First-principles data

otherwise Cl-terminated Si(001)-(2×1), reaction GeH3CH3(g) → GeH2CH3* + H* (dissociative adsorption) at the two atoms of one dimer (bare Si and bare Si), 2.36 nm² surface cell by HSE06-D3(BJ)//r2SCAN+rVV10 with a ωB97M-V cluster correction (remark: r2SCAN+rVV10 missed its lab check on barriers) → activation barrier (from the adsorbed state) 0.38 eV, transition-state energy (relative to the separated reactants) -0.51 eV, reverse barrier 2.21 eV
reaction Ru(acac)2(CO)2* → Ru(acac)2(CO)* + CO* on Ru(0001) precovered with 1.3 acac per nm², 1.59 nm² cell, acac: acetylacetonate by harmonic transition-state theory on optB88-vdW//rev-vdW-DF2 (remark: the same calculation in rev-vdW-DF2 missed its lab check on clean surfaces' barriers; may be too fast, as any rise to the separated fragments isn't counted) → log10 of the forward rate constant in s⁻¹ (200 °C) 8.5, log10 of the forward rate constant in s⁻¹ (300 °C) 9.3, log10 of the forward rate constant in s⁻¹ (400 °C) 9.9